Simulation summary

Crystal; Case; Theory; Remark; Initial-state O 1s binding-energy shift (relative to its element's mean in the defect-free film) [eV]; Initial-state O 1s binding-energy shift (relative to the same atom without the defect) [eV]
a-InGaZnO4 (cooling rate 270 K/ps); "O atom (bonded to 1 In, 1 Ga and 2 Zn; 3.15 Å from the defect) at interstitial H (charge -1; as H on metal; nearest metals Ga at 1.6 Å, Ga at 2.0 Å, In at 2.6 Å, Zn at 3.5 Å and Zn at 3.5 Å)"; DFT-r2SCAN; "not checked against measurements; a learned potential made the glass; usually not the lowest form at this charge; without the cell's charged background, about 0.2 eV higher per unit of positive charge; with the core hole its sign may differ"; 0.22; -0.37